Simulation summary

With r2SCAN+rVV10, we obtain for SiBr2Cl4 (space group P1) (ISPIN = 1) a cell volume per atom of 30 Å^3/atom.
With r2SCAN+rVV10, we obtain for LaAcBr2 (space group P-3m1) a magnetic moment per atom of 0.0 Bohr magnetons per atom.
With r2SCAN meta-GGA, we obtain for Li5Sb (space group P6/mmm) a magnetic moment per atom of 0.0 Bohr magnetons per atom.
With DFT (PBEsol), we obtain for Nb4CuSn2B (space group I4/mcm) a ΔE_f of -0.3 eV/atom.
With HSE06 hybrid DFT, we obtain for Na3Ac3Se2S4 (space group P-3m1) a computed band gap of 3.3 eV.
Calculations on Pr4O5Se (space group Cm) with r2SCAN meta-GGA yield a decomposition energy ΔE_d (compound minus competing phases) of 102 meV/atom.
Calculations on CsBi3Se5 (space group Pnma) with r2SCAN+rVV10 yield a lowest zone-centre optical mode frequency of 17 cm⁻¹, a highest optical phonon frequency for q → 0 including the nonanalytic term of 200 cm⁻¹ and a mean wavenumber of the polar vibrational modes of 73 cm⁻¹.
With r2SCAN meta-GGA, we obtain for Rh3Ge (space group Pm-3m) a magnetic moment per atom of 0.0 Bohr magnetons per atom.
With r2SCAN meta-GGA, we obtain for AuSb (space group Fm-3m) a magnetic moment per atom of 0.0 Bohr magnetons per atom.
With DFT (PBEsol), we obtain for rhombohedral lead(II) zirconate (space group R3c) a ΔE_f of -2.5 eV/atom.
Calculations on Pt5InSi (space group P4/mmm) with phonons alone in r2SCAN, at 300 K yield an electron MFP at 300 K from r²SCAN of 11.1 nm.
With r2SCAN meta-GGA, we obtain for CsAu3S2 (space group P-3m1) an electronic part of the relative permittivity at the r²SCAN level of 5.58.